With GGA-PBEsol, we obtain for the (100) Ta2Zr surface in I4/mmm, No. 139 (d_slab = 6.7 Å) an electronic density of states near the Fermi level (within about 0.2 eV) of 1.517 states/eV per atom.
With GGA-PBEsol, we obtain for the (11-20) AuGeLa surface in P63mc, No. 186 (d_slab = 4.5 Å) (remark: doubtful) an electronic density of states near the Fermi level (within about 0.2 eV) of 0.429 states/eV per atom.
With r²SCAN, we obtain for the (110) L21 MnNi2Sn surface (d_slab = 6.3 Å) an electronic density of states near the Fermi level (within about 0.2 eV) of 0.477 states/eV per atom, a near-EF spin polarization of -14.77 % and a highest spin magnetic moment among all atomic sites of 3.991 μ_B.
Calculations on the (10-10) surface of TiCrAlC in P-3m1 (10.3 Å film) with r²SCAN (remark: doubtful) yield an electronic density of states near the Fermi level (within about 0.2 eV) of 0.795 states/eV per atom.
With GGA-PBEsol, we obtain for the (110) L10 GaTi surface (d_slab = 15.7 Å) an electronic density of states near the Fermi level (within about 0.2 eV) of 0.869 states/eV per atom.
With r²SCAN, we obtain for the (110) Al2CoCu surface in P4/mmm, No. 123 (d_slab = 8.2 Å) an electronic density of states near the Fermi level (within about 0.2 eV) of 0.348 states/eV per atom, a near-EF spin polarization of 5.80 % and a highest spin magnetic moment among all atomic sites of 1.211 μ_B.
Calculations on a two-dimensional structure of niobium(IV) selenide in P63/mmc, No. 194 (number of layers: 4) with GGA-PBEsol yield an electronic density of states near the Fermi level (within about 0.2 eV) of 0.899 states/eV per atom.
With r2SCAN+SOC, we obtain for the (010) surface of TaTiSi2 in Cmmm (11.1 Å film) an electronic density of states near the Fermi level (within about 0.2 eV) of 0.515 states/eV per atom.
Calculations on a (001)-oriented film of calcium monosilicide (approximately 8 Å thick, with Y on the outermost Ca sites) with GGA-PBE yield an electronic density of states near the Fermi level (within about 0.2 eV) of 0.461 states/eV per atom.
Calculations on the (010) CHfN2Zr2 surface in Imm2, No. 44 (d_slab = 6.9 Å) with GGA-PBE yield an electronic density of states near the Fermi level (within about 0.2 eV) of 0.248 states/eV per atom.
With RPBE, we obtain for the (001) Al2Cu surface in Immm, No. 71 (d_slab = 4.1 Å) an electronic density of states near the Fermi level (within about 0.2 eV) of 0.373 states/eV per atom.
Calculations on HfMoN2 in P-6m2, No. 187 with GGA-PBEsol yield an electronic density of states near the Fermi level (within about 0.2 eV) of 0.432 states/eV per atom and a Fermi-surface average of vF of 4.751 10⁵ m/s.